Simulation summary

## A-La$_{2}$O$_{3}$, substitutional Ru on the La site
r²SCAN with HSE06 band edges results
zero-phonon line for electron capture in charge state +2: 2.94 eV
relaxation energy E$_{rel}$ (electron capture, initial charge +2): 0.86 eV
mean phonon energy E$_{ph}$ for capture of an electron by the +2 charge state: 62 meV
lower bound on the electron–phonon coupling strength (Huang–Rhys S) for electron capture at defect charge +2: 13.9
classical barrier for nonradiative electron capture in the +2 charge state: 1.26 eV
FWHM at 300 K of the luminescence from electron capture by a centre of charge +2: 0.60 eV

## Sn_Mo defect 5.2 Å below the Mo(111) surface
r²SCAN+rVV10 on rescaled rev-vdW-DF2 geometries results
remark: the same calculation in rev-vdW-DF2 missed its lab check on pure metals
energy change on replacing one molybdenum atom with tin (source: solid α-tin, sink: solid molybdenum): 1.02 eV